Simulation summary

With optPBE-vdW, we obtain for a NbRh(010) slab (No. 11) (9.1-Å-thick slab) (remark: doubtful: it includes the strain energy of another functional's geometry) a surface energy γ of 2.35 J/m².
Calculations on Cl5FPb2 (No. 107) with LDA (remark: doubtful: it includes the strain energy of another functional's geometry) yield a PbF3–PbCl3 mixing energy (Fm-3m endmembers as reference) of -23.02 meV atom⁻¹.
With r²SCAN, we obtain for a Bi4PdRh(101) slab (No. 123) (11.6-Å-thick slab) (remark: doubtful: the k-mesh, or the interpolation on it, may be too coarse) an average DOS within approximately ±0.2 eV of the Fermi level of 0.467 states/eV per atom.
Calculations on a selenium substitutional on phosphorus (Se_{P}) in Al4N3P (No. 156) (site fraction 1/4) with r²SCAN yield a substitution energy of 0.58 eV.
Calculations on a tungsten substitutional on magnesium (W_{Mg}) in karrooite (MgO5Ti2) (No. 63) (site fraction 1/6) with SCAN+rVV10 (remark: doubtful: differences from other cells or methods may come from unequal k-meshes, smearings or other settings) yield a max. atomic spin moment m_s of 1.351 μ_B.
With PET-MAD-S 1.6 (machine-learned potential), we obtain for Mg7Pt2Au2 (Imm2) a formation energy of -0.65 eV/atom.
With HSE06, we obtain for a neutral scandium vacancy (V_{Sc}) in MgScZn3 (No. 11) (relative to the pure elements, supercell of 40 atoms) (remark: doubtful: it includes the strain energy of another functional's geometry) a defect formation enthalpy ΔH_f of 2.55 eV.
Calculations on AgCu3Ti2 (No. 156) with r²SCAN yield an average DOS within approximately ±0.4 eV of the Fermi level of 0.740 states/eV per atom.
Calculations on the (110) surface of Mn3Fe3Ni4 (P4/mmm) (5.2 Å film) with PET-OMat-S (machine-learned potential) yield a surface energy γ of 2.32 J/m².
Calculations on a BaFLaS2(100) slab (No. 129) (8.3-Å-thick slab) with PBEsol+D3(BJ) yield an electron affinity of 3.58 eV.
With r²SCAN, we obtain for Ba2BiLi2Sb (No. 187) a reciprocal of the direction-averaged inverse hole effective mass of 0.254 m_0.
Calculations on the (101) surface of Ca5PdAg4 (P4/mmm) (3.5 Å film) with optB88-vdW yield a vacuum work function of 3.17 eV.
Calculations on a neutral Li vacancy in Li2HOCl (P4mm) (40-atom cell, from the pure elements) with PET-OMat-S (machine-learned potential) (remark: doubtful: it includes the strain energy of another functional's geometry) yield a defect formation enthalpy ΔH_f of 3.42 eV.
Calculations on a gallium substitutional on tin (Ga_{Sn}) (4-fold site) in BaIr2Sn2 (No. 67) (site fraction 1/12) with PBEsol yield an average DOS within approximately ±0.4 eV of the Fermi level of 0.566 states/eV per atom.
Calculations on La2MgY (No. 99) with SevenNet-0 (machine-learned potential) yield a formation energy of -0.03 eV/atom.
Calculations on BaO3Sb (No. 148) with N12-SX (remark: doubtful) yield a reciprocal of the direction-averaged inverse hole effective mass of 0.621 m_0.